Calculated properties

crystal	symmetry	system	method	remark	result
gas-phase ion-pair formation e⁻ + GaMe2(OPh) → GaMe2⁺ + OPh⁻ + e⁻	-	-	PBE0-D3(BJ)//ωB97X-D3(BJ)	not checked against measurements	thermochemical threshold energy at 0 K 7.09 eV
Mo₃Al	Pm-3n, No. 223	freestanding (100) thin film (t = 0.68 nm), 5 atomic layers thick, with two Al/Mo-terminated surfaces	r2SCAN	this method missed its lab check on elements' work functions; magnetic here, unlike the bulk, perhaps spuriously	work function 4.65 eV